{"compound": "RhAsO4", "space_group": "I41md", "system": "(100) surface, ending in O over RhAsO2", "method": "r2SCAN meta-GGA", "surface energy per unit area [J/m^2]": 0.97}
{"compound": "intermetallic DyPdGa2", "space_group": "Cmcm", "system": "(110) slab, terminated by Dy over Pd", "method": "r2SCAN meta-GGA", "surface energy per unit area [J/m^2]": 1.50}
{"compound": "thallium iron sulfide Tl2Fe3S4", "space_group": "Ibam", "system": "(110) slab, terminated by Fe over 2 S, Tl and Fe", "method": "r2SCAN meta-GGA", "surface energy per unit area [J/m^2]": 0.60}
{"compound": "niobium tungsten oxide Nb9WO25", "space_group": "C2", "system": "(10-1) slab, terminated by O over Nb, O (out of NbO), half a layer of O, Nb (out of NbO), O, O and O", "method": "r2SCAN+U", "surface energy per unit area [J/m^2]": 0.93}
{"compound": "strontium tantalum fluoride SrTaF7", "space_group": "P2_1/m", "system": "(010) slab, terminated by F over F and SrTaF3", "method": "r2SCAN meta-GGA", "surface energy per unit area [J/m^2]": 0.31}
{"compound": "zinc-blende magnesium telluride", "system": "(210) slab, terminated by half a layer of Mg over Te", "method": "r2SCAN+rVV10", "surface energy per unit area [J/m^2]": 0.72}
{"compound": "MgHgSeS", "space_group": "R3m", "system": "(11-20) slab, terminated by MgHgSeS over MgHgSeS", "method": "r2SCAN+rVV10", "surface energy per unit area [J/m^2]": 0.46}
{"compound": "Sr21In8Pb7", "space_group": "Fm-3m", "system": "(100) surface, ending in Pb over 4 In", "method": "r2SCAN meta-GGA", "surface energy per unit area [J/m^2]": 0.66}
{"compound": "lanthanum palladium antimonide La2PdSb2", "space_group": "P6_3mc", "system": "(10-10) slab, terminated by La (out of La2Sb) over half a layer of Pd2Sb2, LaSb (out of La2Sb) and La2Sb", "method": "r2SCAN+rVV10", "surface energy per unit area [J/m^2]": 1.21}
{"compound": "BaAgAsS3", "space_group": "C2/m", "system": "(110) slab, terminated by BaAgS over S", "method": "r2SCAN+rVV10", "surface energy per unit area [J/m^2]": 0.32}
{"compound": "Na2NbO2(AsO4)", "space_group": "C2/c", "system": "(001) slab, terminated by half a layer of O over O, NaOAs, Nb, 2 O, O, 2 Na, O, 2 O, Nb, NaOAs, O, 2 O and O", "method": "r2SCAN meta-GGA", "surface energy per unit area [J/m^2]": 0.77}
{"compound": "La4As2O3S6", "space_group": "Iba2", "system": "(010) slab, terminated by half a layer of O over LaS", "method": "r2SCAN meta-GGA", "surface energy per unit area [J/m^2]": 0.61}
{"compound": "intermetallic Cs2PdBi2", "space_group": "Cmcm", "system": "(130) slab, terminated by Cs over half a layer of Bi and Cs", "method": "r2SCAN+rVV10", "surface energy per unit area [J/m^2]": 0.27}
{"compound": "B2 cobalt monosilicide", "system": "(100) slab, terminated by half a layer of Si over Co", "method": "r2SCAN meta-GGA", "surface energy per unit area [J/m^2]": 1.54}
{"compound": "Sc2Ge3", "space_group": "Immm", "system": "(101) surface, ending in half a plane of Ge over Sc", "method": "r2SCAN meta-GGA", "surface energy per unit area [J/m^2]": 1.03}
{"compound": "intermetallic ErPtAl", "space_group": "Pnma", "system": "(100) slab, terminated by Er over Al", "method": "r2SCAN meta-GGA", "surface energy per unit area [J/m^2]": 1.53}
{"compound": "antiperovskite Dy3InN", "system": "(111) slab, terminated by half a layer of N over Dy3In", "method": "r2SCAN meta-GGA", "surface energy per unit area [J/m^2]": 1.52}
{"compound": "elemental rhodium", "space_group": "P6_3/mmc", "system": "(10-10) slab, terminated by Rh over 2 Rh", "method": "r2SCAN meta-GGA", "surface energy per unit area [J/m^2]": 2.35}
{"compound": "barium dysprosium copper telluride BaDyCuTe3", "space_group": "Cmcm", "system": "(001) slab, terminated by half a layer of BaCuTe over Te", "method": "r2SCAN+rVV10", "surface energy per unit area [J/m^2]": 0.62}
{"compound": "intermetallic YbCu", "space_group": "Pnma", "system": "(100) slab, terminated by Yb over Cu", "method": "r2SCAN meta-GGA", "surface energy per unit area [J/m^2]": 1.07}
{"compound": "nickel(II) metavanadate", "space_group": "P-1", "system": "(11-1) slab, terminated by 3 O over Ni", "method": "r2SCAN+U", "surface energy per unit area [J/m^2]": 0.66}
{"compound": "double perovskite Sr2CaIrO6", "system": "(10-1) slab, terminated by O over O", "method": "r2SCAN meta-GGA", "surface energy per unit area [J/m^2]": 1.27}
{"compound": "alpha-BaAl2Ge2", "system": "(100) slab, terminated by half a layer of Ba over Ge", "method": "r2SCAN meta-GGA", "surface energy per unit area [J/m^2]": 0.83}
{"compound": "rock-salt BaO", "space_group": "Fm-3m", "system": "(210) surface, ending in BaO over BaO", "method": "r2SCAN meta-GGA", "surface energy per unit area [J/m^2]": 0.59}
{"compound": "intermetallic FeNi5", "space_group": "Cmmm", "system": "(010) slab, terminated by 2 Ni over FeNi", "method": "r2SCAN meta-GGA", "surface energy per unit area [J/m^2]": 2.52}
{"compound": "Cs2Al2As2O7", "space_group": "Imm2", "system": "(010) slab, terminated by half a layer of Cs2O over AlO", "method": "r2SCAN meta-GGA", "surface energy per unit area [J/m^2]": 0.81}
{"compound": "monoclinic hafnium(IV) oxide", "system": "(10-1) slab, terminated by O over Hf", "method": "r2SCAN meta-GGA", "surface energy per unit area [J/m^2]": 1.62}
{"compound": "BiNiTeO6", "space_group": "P-31c", "system": "(0001) slab, terminated by half a layer of Bi over 3 O", "method": "r2SCAN meta-GGA", "surface energy per unit area [J/m^2]": 0.69}
{"compound": "Co2VAl", "space_group": "Fm-3m", "system": "(111) surface, ending in half a plane of Al over Co", "method": "r2SCAN meta-GGA", "surface energy per unit area [J/m^2]": 3.14}
{"compound": "Y2Zn3Ge", "space_group": "Fmmm", "system": "(001) surface, ending in half a plane of Y over ZnGe", "method": "r2SCAN meta-GGA", "surface energy per unit area [J/m^2]": 1.59}
{"compound": "KAsF6", "space_group": "R-3", "system": "(14-50) surface, ending in F over F, F and KAs", "method": "r2SCAN meta-GGA", "surface energy per unit area [J/m^2]": 0.14}
{"compound": "titanous chloride", "space_group": "C2/c", "system": "(001) slab, terminated by 3 Cl over 2 Ti, pattern: 1 of 2 that end so", "method": "r2SCAN+U+rVV10", "surface energy per unit area [J/m^2]": 0.10}